Calculated properties

Brittle cleavage on a (0001) plane containing an interstitial carbon layer in Co (#194) (4.78 C per nm² or 1 per 4 primitive cells of the plane, neutral cell, cut between atomic planes 1.98 Å apart) was studied in r2SCAN+rVV10 on rescaled PBEsol geometries (remark: not checked against measurements), where its segregation energy per C atom from the bulk to the relaxed fracture surface (negative for an embrittler) equals 0.19 eV, its relative change in relaxed cleavage energy compared with the pristine crystal equals 2.9 % and its relaxed W_sep (total for the two surfaces) equals 5.22 J/m^2.